DFT results

When a freestanding sheet of AgSb2AlSe5 (P3m1, No. 156) (2 layers thick) is calculated with optB88-vdW (remark: doubtful), the E_vac − EF is 4.07 eV.